1. carbon dioxide phase III: DFT-r2SCAN electron effective mass 0.71 mₑ
2. anticotunnite lithia, P = 4 GPa: LAK electron effective mass 0.99 mₑ
3. C6H8O4 (P1, #1), P = 2 GPa: r2SCAN+D3(BJ) (remark: doubtful) ΔV/V -10.27 %
4. Zr-Nb-Au compound ZrNb6Au (Amm2, #38): PET-MAD-S 1.6 (machine-learned potential) bulk modulus 132 GPa
5. Ge4Si5C3 (Cm, #8): DFT-PBEsol mean density of states in a window of roughly ±0.4 eV centred on E_F 0.308 states/eV per atom
6. BaLi2GeS4 (I-42m, #121): PET-OMAD-S (machine-learned potential) bulk modulus 41 GPa
7. cobalt nickel indium antimonide (CoNiInSb) (Pmma, #51), (100) biaxial strain, ε = -1.5%: DFT-PBEsol mean density of states in a window of roughly ±0.2 eV centred on E_F 0.790 states/eV per atom, spin polarization near E_F -39.99 %, largest on-site spin moment 0.475 Bohr magnetons, elastic strain energy 3.456 meV/atom, mean biaxial stress (tension positive) -1.468 GPa
8. Mo2SnS3Se3 (P3m1, #156): r2SCAN+rVV10 cell volume per atom 21.0 Å³/atom
9. Fe-Pt-Ni compound Fe2Pt2Ni3 (Cmmm, #65), +0.5% uniaxial deformation along [100]: PBEsol+DMFT largest paramagnetic-state d-shell local moment at long times 2.231 Bohr magnetons, highest instantaneous on-site magnetic moment of the d electrons 2.596 Bohr magnetons
10. Hf-Zr-Al compound Hf2Zr2Al3 (P6/mmm, #191): DFT-HSE06 cell volume per atom 19.3 Å³/atom
11. RuMoS4Cl (P4/nmm): r2SCAN+rVV10 mean density of states in a window of roughly ±0.4 eV centred on E_F 0.610 states/eV per atom
12. Cr-Co compound Cr3Co (Cmcm, #63): DFT-r2SCAN (remark: doubtful: it includes the strain energy of another functional's geometry) formation enthalpy 0.17 eV/atom
13. Sr2AlNbO6 (Fm-3m), +2.25% biaxial strain in the (111) plane: DFT-HSE06 computed smallest direct gap 4.396 eV, elastic strain energy 14.30 meV/atom, mean biaxial stress (tension positive) 8.406 GPa
14. AgZnSeH (R-3m, #166): mBJ computed band gap E_g 2.37 eV
15. MnAl (P4/mmm), +3% uniaxial strain along [110]: BLYP mean density of states in a window of roughly ±0.2 eV centred on E_F 0.552 states/eV per atom, average Fermi velocity 4.502 10⁵ m/s, spin polarization near E_F -42.48 %, largest on-site spin moment 2.198 Bohr magnetons [measured: unstrained MnAl (τ, P4/mmm): ordered moment = 1.94 μB (for Mn)]
16. Ga3Al2N4P (R3m, #160), P = 3 GPa: DFT-PBEsol mean density of states in a window of roughly ±0.2 eV centred on E_F 0.086 states/eV per atom
17. HgSnAs2 (Cm): DFT-HSE06 computed band gap E_g 0.00 eV
18. Ga6N3PAs2 (P3m1, #156): SG4 mean density of states in a window of roughly ±0.4 eV centred on E_F 0.090 states/eV per atom
19. Fe4AuGeC2 (P-6m2, #187): rMS-RPBEl formation enthalpy 0.12 eV/atom
20. gadolinium cobalt aluminum silicide (Gd2CoAl4Si2) (I4/mmm, #139), +1.5% shear deformation between [110] and [001]: DFT-PBEsol computed band gap E_g 0.00 eV
21. Si7C (Pm, #6), (100) biaxial strain, ε = +2%: GFN1-xTB (tight binding) cell volume per atom 19.5 Å³/atom
22. sodium hexafluoroiridate(IV) (P-31m, #162), P = 7.5 GPa: DFT-PBEsol cell volume per atom 11.8 Å³/atom
23. YCo3 (R-3m): DFT-r2SCAN unit-cell parameter a 5.033 angstrom, lattice constant c 24.04 angstrom, calculated density 7.530 g cm⁻³, average nearest-neighbor distance ⟨d_NN⟩ 2.501 angstrom [measured: a = 5.004, c = 24.36 Å (PuNi3 type, powder, Debye-Scherrer X-ray diffraction)]
24. AgBGeS4 (I-4, #82): MS0 cell volume per atom 20.0 Å³/atom